DFT (r2SCAN) gives rhombohedral Ni3Zr8IrN8Se8(01-18) surface [R-3m, no. 166] a surface energy γ of 1.04 J m-2.
DFT (r2SCAN) gives the (110) surface of Tl3VO4 [Imm2] a surface energy γ of 0.26 J m-2.
r²SCAN+rVV10 gives hexagonal AuHg2(10-13) surface [P63/mmc, no. 194] (remark: perhaps lowered by a distortion) a surface energy γ of 0.44 J m-2.
DFT (r2SCAN) gives tetragonal V16Si16As15Te(001) surface [P4mm, no. 99] a surface energy γ of 0.60 J m-2.
r²SCAN+D4 gives trigonal SbSeBr(0001) surface [P-3m1, no. 164] a surface energy γ of 0.09 J m-2.
DFT (r2SCAN) predicts that orthorhombic SrCaTiO4(100) surface [Pbcm, no. 57] has a surface energy γ of 0.76 J m-2.
DFT (r2SCAN) gives trigonal Ba2SrMgTa2O9(01-12) surface [P3m1, no. 156] (remark: may be polar) a surface energy γ of 1.65 J m-2.
DFT (r2SCAN) predicts that monoclinic MnPd15S16(11-1) surface [C2/m, no. 12] has a surface energy γ of 0.93 J m-2.
DFT-PBEsol gives tetragonal ZrTiSi(112) surface [I4/mmm, no. 139] a surface energy γ of 2.08 J m-2.
DFT (r2SCAN) predicts that hexagonal Co5Ni(21-30) surface [P-62m, no. 189] has a surface energy γ of 2.54 J m-2.
r²SCAN+rVV10 gives tetragonal Li3IrPd4Cd4In4(102) surface [P4/mmm, no. 123] a surface energy γ of 1.20 J m-2.
DFT (r2SCAN) predicts that the (010) surface of FeAlB [Cmcm] has a surface energy γ of 1.11 J m-2.